crystal & space group & case & theory & integrated spin magnetization in the atom's Voronoi volume [electrons] \\
\hline
diamond cubic Si & Fd-3m & vacancy of Si next to interstitial O, charge -1, spin 1/2, about C2v symmetry, nucleus: Si with 4 Si at 2.36 to 2.38 Å, 2.38 Å from the atom with the most spin, mean of 2 alike & PBEsol on HSE06 geometries & 0.041 \\
4H-SiC & P63mc & F on C's site next to a vacancy of Si, 4H polytype, charge -2, spin 1/2, on the hexagonal site of Si and the quasi-cubic site of C, about C1 symmetry, nucleus: Si with 4 C at 1.83 to 1.91 Å, 1.83 Å from the atom with the most spin & r2SCAN on HSE06 geometries & 0.003 \\